Computed values

MgLa2O4 (Cmce), Cu substituting for Mg, 1 in 4 | r2SCAN | total magnetic moment per cell 1 Bohr magnetons | maximum atom-resolved spin moment 0.666 Bohr magnetons
Pt1 Se1 Te1(0 1 0) (P21/m), t_film = 3.9 Å | PBEsol | average nearest-neighbor distance 2.467 Å | separation of the film's two opposite outermost atomic planes 1.792 Å | minimum interatomic distance 2.411 Å